According to DFT-HSE06, the $\mathrm{Cr_{i}}$-$\mathrm{B_{Si}}$ associate in c-Si (charge 0, spin 5/2, about C3v symmetry, nucleus: Si with 1 B at 2.07 Å and 3 Si at 2.39 Å, 4.31 Å from the atom with the most spin) (remark: the isotropic part lacks core polarization) has an isotropic ²⁹Si hyperfine coupling a of -4.46 MHz and an axial ²⁹Si hyperfine coupling b (A∥ = a + 2b) of -0.09 MHz.